{"formula": "Mg2LaInSi", "sg": "I4mm, No. 107", "case": "substitutional Zn impurity at the Mg site (ZnMg), 1 in every 10 substituted", "xc": "DFT (r2SCAN)", "electronic density of states near the Fermi level (within about 0.4 eV) [states/eV per atom]": 0.450}
{"formula": "Ga4TeSeS2", "sg": "Pm, No. 6", "case": "two-dimensional crystal, 2-layer stack", "xc": "rVV10", "calculated direct gap Eg,dir [eV]": 1.063}
{"formula": "PdAu14In", "sg": "Amm2", "case": "neutral H interstitial, 32-atom cell, from the pure elements", "xc": "DFT (r2SCAN)", "E_f [eV]": 0.7}
{"formula": "YB6", "sg": "Pm-3m", "case": "Sb substituting for Y, 1 in 8", "xc": "optB86b-vdW", "electronic density of states near the Fermi level (within about 0.4 eV) [states/eV per atom]": 0.197}
{"formula": "orthorhombic MgSiO3 perovskite", "case": "substitutional H impurity at the O site (HO) (4-fold site), 1 in every 24 substituted", "xc": "GW (G₀W₀@r²SCAN)", "calculated widest DOS gap near the Fermi level EF [eV]": 4.887, "calculated energy gap between occupied and unoccupied states [eV]": 2.696, "experiment": "undoped MgSiO3 (enstatite, Pbca): band gap 8.8 eV (300 K, normal-incidence specular reflectance)"}
{"formula": "Ba4N2FBr", "sg": "R-3m, No. 166", "case": "substitutional C impurity at the N site (CN), 1 in every 8 substituted", "xc": "DFT (r2SCAN)", "net μ_spin per cell [μ_B]": 1}
{"formula": "Y2CI2", "sg": "R-3m, No. 166", "case": "two-dimensional crystal, 2-layer stack", "xc": "r²SCAN+D3(BJ)", "cleaving energy [J m-2]": 0.3}
{"formula": "Ti3Ta2C4", "sg": "C2/m, No. 12", "case": "substitutional Mo impurity at the Ta site (MoTa), 1 in every 6 substituted", "xc": "DFT (r2SCAN)", "substitution energy [eV]": 0.9}
{"formula": "RhPd4Zn5 (101) surface", "sg": "P4/mmm, No. 123", "case": "film thickness 5.9 Å", "xc": "DFT (r2SCAN)", "electronic density of states near the Fermi level (within about 0.2 eV) [states/eV per atom]": 0.360}
{"formula": "MoCoGe", "sg": "Pnma, No. 62", "xc": "OFR2", "electronic density of states near the Fermi level (within about 0.4 eV) [states/eV per atom]": 0.889}
{"formula": "FePd3Pt", "sg": "Cm", "xc": "DFT (PBEsol)", "electronic density of states near the Fermi level (within about 0.4 eV) [states/eV per atom]": 1.117, "spin polarization ratio near the Fermi energy [%]": -24.11, "G_VRH [GPa]": 74.35, "E_Hill [GPa]": 199.7, "largest normal-mode wavenumber at the simulation cell's Brillouin-zone center [cm⁻¹]": 213.1, "maximum site-projected spin moment [μ_B]": 3.253}
{"formula": "Nb5Mo4Al", "sg": "P4/mmm, No. 123", "xc": "DFT (PBEsol)", "electronic density of states near the Fermi level (within about 0.4 eV) [states/eV per atom]": 0.677}
{"formula": "LaCuAuGe2", "sg": "I-4m2", "case": "(100) surface, 4.3 Å film", "xc": "r²SCAN+rVV10+SOC", "surface energy γ [J m-2]": 1.4}
{"formula": "Y2HfZrZn12", "sg": "P-6m2", "xc": "DFT (r2SCAN)", "heat of formation [eV per atom]": -0.3}
{"formula": "Fe2Pd8Au (001) surface", "sg": "C2/m, No. 12", "case": "film thickness 11.8 Å", "xc": "DFT (PBEsol)", "workfunction [eV]": 4.6}
{"formula": "MgZn2S3", "sg": "Imm2, No. 44", "xc": "DFT (PBEsol)", "calculated direct gap Eg,dir [eV]": 2.431}